Simulation summary

Compound, Space group, System, Functional, Result
SrAl2Ge2O8, P-3, "N substituting for O (2-fold site), 1 in 24", r2SCAN meta-GGA, substitutional energy 5.48 eV
Ga₂S₂Se, I4₁md, -, PET-OMat-S (machine-learned potential), elastic modulus C44 21.01 GPa; polycrystalline Poisson's ratio ν (Hill average) 0.195; longitudinal wave velocity of the polycrystalline aggregate 3.761 km s⁻¹; transverse wave speed c_T in a polycrystalline solid 2.316 km s⁻¹; Debye characteristic temperature from elastic data 257.0 K
Al₅GaAs₄Sb₂, P2, "Be on the Al site (BeAl) (site 1 of 3), 1 in 10", PET-OMAD-S (machine-learned potential), substitutional energy 0.78 eV
Ga₂AlAg₃S₆, P31m, -, HSE06 hybrid DFT, theoretical bandgap energy 2.08 eV